sapphire (Al2O3), C atom occupying an O lattice site adjacent to a C atom occupying an O lattice site, charge -2, C1 symmetry
functional: PBEsol at r2SCAN's lattice
mean bond length d_C–Al over 3 bonds of the defect C whose shortest bond to Al is the longer of the two: 1.919 Å
avg. C–Al separation (3 Al neighbours, C of the defect nearer to its closest Al): 1.898 Å